Simulation summary

PbAu2F8 (P-1, No. 2) / r²SCAN+rVV10 / formation enthalpy: -1.50 eV per atom
magnesium hafnate (R3c, No. 161) / DFT (r2SCAN) / r2SCAN-BTE phonon thermal conductivity at 300 K, maximised over all directions: 13.55 W/(m K)